Formula & Space group & System & Method & Remark & Result \\
\hline
NbPd₄ & I4/m & - & hybrid DFT (HSE06) & - & density of states within about 0.4 eV of the Fermi level 0.532 states/eV per atom \\
In4P3As & P3m1 & neutral In vacancy (site 4 of 4), 32-atom cell & hybrid DFT (HSE06) & - & computed widest gap near the Fermi level 0.903 eV; computed gap between filled and empty levels 0.000 eV \\
ZrNiGe & Pnma & (001) surface, 7.3 Å film & DFT (LDA) & - & density of states within about 0.2 eV of the Fermi level 0.836 states/eV per atom \\
Zr₅In & Cmmm & (100) facet, slab thickness = 6.6 Å & DFT (r2SCAN) & - & surface energy 1.63 J/m² \\
Ba₄CaZn & P4/mmm & (101) facet, slab thickness = 8.0 Å & vdW-DF2 & - & density of states within about 0.2 eV of the Fermi level 1.989 states/eV per atom \\
K₂InBiBr₆ & R3 & As substitutional on Bi, 1/4 substitution & PBE0-1/3 & - & computed widest gap near the Fermi level 3.255 eV; computed gap between filled and empty levels 3.255 eV \\
In₂Sb₂Se₃Te₃ & P1 & Bi substitutional on Te (site 3 of 3), 1/9 substitution & HSE06+D3(BJ) & - & density of states within about 0.4 eV of the Fermi level 0.219 states/eV per atom \\
CoSeS & P213 & (001) surface, 8.3 Å film & DFT-PBEsol & - & surface energy 0.57 J/m² \\
Na₂Tl₃Br₅ & C2/m & (100) facet, slab thickness = 12.7 Å & HSE03 & - & ionization energy 6.19 eV \\
IrCo₂Ni₂Al₅ & P4mm & (110) facet, slab thickness = 8.2 Å & DFT-PBEsol & - & surface energy 2.03 J/m² \\
MgRh₂In & Fm3̄m & - & vdW-DF3-opt1 & doubtful: it includes the strain energy of another functional's geometry & formation energy -0.53 eV per atom \\
NiAu₄Cu₂ & I4/mmm & neutral antisite Au on the Ni sublattice, 28-atom cell, chemical potentials of the pure elements & DFT (LDA) & doubtful: it includes the strain energy of another functional's geometry & formation energy -0.13 eV \\
V₃SnO₈ & P1 & Ga substitutional on vanadium (site 3 of 3), 1/9 substitution & r²SCAN+rVV10 & - & net spin moment of the cell 7 μB; largest spin moment on one atom 0.946 μB \\
NaYSSe & R3m & - & HISS & - & computed widest gap near the Fermi level 3.286 eV; computed gap between filled and empty levels 3.286 eV \\
Hf2Ta2CN3 & P-3m1 & (11-20) surface, 4.6 Å film & AM05 & - & density of states within about 0.2 eV of the Fermi level 0.658 states/eV per atom \\
Rh₄Pd₃PtO₈ & R3̄m & - & MACE-MPA-0 (machine-learned potential) & - & elastic constant C44 39.46 GPa; highest zone-centre vibration of the computed cell 531.3 cm⁻¹; energy of mixing from RhPdO2 and RhPtO2 in the R-3m structure 15.89 meV/atom; Poisson's ratio (Hill average) 0.359; longitudinal speed of sound in a polycrystal 4.582 km/s; transverse speed of sound in a polycrystal 2.146 km/s \\
Mg₄IrCu₂ & R3̄m & (0001) facet, slab thickness = 14.1 Å & DFT-PBEsol & - & density of states within about 0.2 eV of the Fermi level 0.560 states/eV per atom \\
hafnium pyrovanadate (HfV₂O₇) & Pa3̄ & Ir substitutional on vanadium, 1/8 substitution & hybrid DFT (HSE06) & - & computed widest gap near the Fermi level 2.210 eV; computed gap between filled and empty levels 2.210 eV \\
SnGe8C & R3m & (11-20) surface, 5.9 Å film & SOGGA & - & density of states within about 0.2 eV of the Fermi level 0.261 states/eV per atom \\
Au₃SnBi₃ & R3̄ & (0001) facet, slab thickness = 11.3 Å & DFT (LDA) & doubtful: it includes the strain energy of another functional's geometry & surface energy 0.51 J/m² \\
cadmium indate (CdIn₂O₄) & I4₁/amd & W substitutional on Cd, 1/4 substitution & hybrid DFT (HSE06) & doubtful: it includes the strain energy of another functional's geometry & substitution energy 3.34 eV \\
dicopper tin trisulfide (Cu₂SnS₃) & Imm2 & (010) facet, slab thickness = 22.8 Å & DFT (r2SCAN) & - & density of states within about 0.2 eV of the Fermi level 0.036 states/eV per atom \\
Zr₃Ni₄Si₂ & P31m & - & hybrid DFT (HSE06) & - & density of states within about 0.4 eV of the Fermi level 0.550 states/eV per atom \\
GdRuSi & P4/nmm & (100) facet, slab thickness = 10.4 Å & DFT (r2SCAN) & doubtful: it includes the strain energy of another functional's geometry & surface energy 1.71 J/m² \\
Ti₅Pt₃Ni₂Ge₅ & C2 & neutral Ti-site vacancy (site 3 of 3), 30-atom cell, chemical potentials of the pure elements & PET-OMat-S (machine-learned potential) & - & formation energy 3.62 eV \\
SrCa₃Cd₄P₆ & Cm & - & PET-OMAD-S (machine-learned potential) & - & transverse speed of sound in a polycrystal 2.719 km/s; elastic Debye temperature 320.8 K \\
AgAuSn & F4̄3m & - & DFT-PBEsol & - & elastic constant C44 9.65 GPa; Poisson's ratio (Hill average) 0.463; longitudinal speed of sound in a polycrystal 3.032 km/s; transverse speed of sound in a polycrystal 0.794 km/s; elastic Debye temperature 96.63 K \\
IrAu₈ & I4/mmm & (110) facet, slab thickness = 12.2 Å & r²SCAN+SOC & doubtful: it includes the strain energy of another functional's geometry & surface energy 1.13 J/m² \\
AgAlSeSO₈ & Cm & - & DFT-PBEsol & - & electron effective mass 0.59 electron masses \\
CdZn2S2Te & Imm2 & - & DFT (r2SCAN) & - & formation energy -0.76 eV per atom \\
YScAl₂O₆ & Pmn2₁ & - & hybrid DFT (HSE06) & - & volume 9.7 Å³ per atom \\
MgAl₃Sc₂Cd₂ & Immm & - & DFT-PBEsol & doubtful: the cell and its end members may not have kept one structure & energy of mixing from Mg2ScCd and Al2ScCd in the I4/mmm structure 16.38 meV/atom \\